Computed values

Formula; Symmetry; Case; Method; Result
orthorhombic SrFeGa4; Pmma; Al replacing Ga (4-fold site), 1 of 16 replaced; PBEsol+DMFT; "maximum dynamically screened moment of a d shell in the paramagnetic state 0.807 μ_B; maximum short-time (τ = 0) d-shell moment 1.860 μ_B"
trigonal TiPtSTe3; P3m1; -; LDA; "density of states within about 0.4 eV of the Fermi energy 0.680 states/eV per atom; spin polarization P close to the Fermi level 6.62 %; maximum local spin moment 0.115 μ_B"
(1 0 0)-oriented tetragonal Ba4LaO5 surface; I4; d_slab = 4.3 Å; WC; vacuum work function 0.61 eV
cubic NiAlGe; F-43m; Zn replacing Ni, 1 of 8 replaced; r²SCAN; density of states within about 0.4 eV of the Fermi energy 0.273 states/eV per atom